1. Ru(cyclo[CCHCHCHCH])Cp adsorbed on Ru/Si-terminated CsCl-type RuSi(110): rev-vdW-DF2 nearest-neighbour Ru_ads–Si_surf distance 2.38 Å, shortest ruthenium-ruthenium bond from adsorbate to surface 2.83 Å, nearest-neighbour C_ads–Ru_surf distance 2.17 Å, longest Ru–C bond in the adsorbed species 2.28 Å, maximum C–C bond distance in the adsorbate 1.49 Å
2. Si-precovered Ru(0001) (15.7 Si per nm²) with adsorbed RuO2, cell cross-section 1.02 nm^2: rev-vdW-DF2 (remark: the layer is metastable) nearest-neighbour Ru_ads–Si_surf distance 2.24 Å, nearest-neighbour O_ads–Si_surf distance 1.62 Å, longest Ru–O bond in the adsorbed species 2.12 Å